Compound & Space group & Case & Theory & Remark & Result & experiment \\
\hline
W2Ta(001) & Fmmm, no. 69 & slab thickness = 20.2 Å & DFT-PBE & - & work function 4.91 eV & - \\
Ga2Al2CdMgO8 & Imm2, no. 44 & - & DFT-PBEsol & - & volume 10.5 Å³ per atom & - \\
FeVSb(110) & F-43m, no. 216 & slab thickness = 8.1 Å & DFT-PBE & doubtful: it includes the strain energy of another functional's geometry & surface energy 1.76 J/m² & - \\
Mo4STe7 & P3m1 & Cl substituting for Te (site 1 of 7), 4.76% Cl & DFT (LDA) & - & calculated gap between filled and empty levels 0.000 eV & - \\
WSSe & R3m, no. 160 & 2D slab, 2 ML & PBE+D3(BJ) & - & hole mass (harmonic mean over directions) 0.996 m_e & - \\
2H-GaCuO2 & P63/mmc & (10-10) surface, 13.1 Å film & DFT-PBE & - & calculated band gap 0.56 eV & bulk GaCuO2 (delafossite): optical gap 3.6 eV (direct absorption edge) \\
Ta3TiC4 & Cmmm & neutral Ti-on-Ta antisite (site 2 of 2), 32-atom cell & DFT (r2SCAN) & - & density of states within about 0.4 eV of the Fermi level 0.299 states/eV per atom & - \\
Na2LiGaAs2 & Cmce & (110) surface, 13.9 Å film & DFT-PBEsol & - & electron affinity 3.48 eV & - \\